Computed values

- baddeleyite-type hafnium oxide, complex of a La-on-Hf substitution and a Lu-on-Hf substitution, charge -1, spin 1/2, about C1 symmetry, nucleus: Hf with 7 O at 2.01 to 2.32 Å, 2.07 Å from the atom with the most spin: PBEsol on HSE06 geometries (remark: this charge is never the stable one; the isotropic part lacks core polarization) ¹⁷⁷Hf Fermi contact hyperfine interaction -16.2 MHz, axial part (A∥ − A_iso)/2 of the ¹⁷⁷Hf hyperfine tensor -0.90 MHz